Computed values

r2SCAN+D3(BJ) predicts that In5GaSe6 (Cm) has a mean atomic volume of 29 Å^3/atom.

r2SCAN50 gives ruthenocene (C10H10Ru) (+4.5% shear strain between [100] and [001]) a computed E_g^dir of 8.433 eV.

r²SCAN gives Ag2AlGaSe4 (I-4) a photon energy at which the absorption coefficient reaches 10 μm⁻¹ of 2.588 eV, a 589 nm reflectivity of 24.42 %, a RI at 589 nm of 2.942, an imaginary part of the refractive index at 589 nm of 0.181, a RI at 193 nm of 2.243 and an imaginary part of the refractive index at 193 nm of 1.824.

PBEsol gives Al4 Fe5 Ge1 (P4/mmm) a mean atomic volume of 11 Å^3/atom.